Within r2SCAN meta-GGA, CuYBaTe2S (Cmcm) is found to have a ΔHf of -1.63 eV atom⁻¹.
Cr6NiPt (Pm-3) (no spin) was studied in r2SCAN meta-GGA, where its ΔHf equals 0.25 eV atom⁻¹.
Within r2SCAN meta-GGA, TlBiS2 (thallium bismuth sulfide) (R-3m) is found to have a ΔHf of -0.49 eV atom⁻¹.
Within r2SCAN+U, Fe2O5As (Pnnm) is found to have a ΔHf of -1.55 eV atom⁻¹.